At the DFT-HSE06 level, Zr4Zn2S (space group C2/m) shows a calculated band gap E_g of 0.0 eV.
According to HISS, Rh2Ge (space group Pnma) has a calculated band gap E_g of 0.0 eV.
According to optB86b-vdW, AuCu2 (space group I41/amd) has a calculated band gap E_g of 0.0 eV.
According to r2SCAN+SOC, Pt4Cd3Al (space group Fmmm) has a calculated band gap E_g of 0.0 eV.
At the DFT-PBEsol level, Sc3Mn2IrSnGe2 (space group Amm2) shows a calculated band gap E_g of 0.0 eV.
At the DFT-HSE06 level, Sc3S2 (space group R-3c) shows a calculated band gap E_g of 0.0 eV.
According to HSEsol, A15 Ta3Au (space group Pm-3n) has a calculated band gap E_g of 0.0 eV. Experimentally, Ta3Au (Pm-3n) has a band gap of 0 eV (A15, a metal, no gap).
At the HSE12 level, the (010) FeAuSb4 surface (space group P21/c) (12.8 Å film) shows a calculated band gap E_g of 0.0 eV.
According to DFT-HSE06, the (11-20) surface of InBi (space group P63mc) (9.5 Å film) has a calculated band gap E_g of 0.8 eV.
According to DFT-HSE06, AgBiSTe (space group P4/nmm) has a calculated band gap E_g of 0.0 eV.
At the DFT-HSE06 level, the (001) ZrCo4P2 surface (space group P42/mnm) (5.2 Å film) shows a calculated band gap E_g of 0.0 eV.
At the DFT-PBEsol level, the (11-20) LaRuSbO6 surface (space group P312) (10.5 Å film) (remark: doubtful: the gap is so narrow that the bands may be crossed or inverted) shows a calculated band gap E_g of 0.1 eV.